Simulation summary

180° ferroelectric domain wall parallel to (010) in the polar orthorhombic (Pca2_1) phase of Hf0.5Zr0.5O2, with the tetragonal pattern kept and the polar layers in register, cations ordered in planes that alternate along b; LDA on r²SCAN+rVV10 geometries (remark: not checked against measurements; may be far too low, as this method favours a form midway through the step); barrier for the whole wall to move one step (with oxygen staying in its cation tetrahedron) 39.5 mJ/m²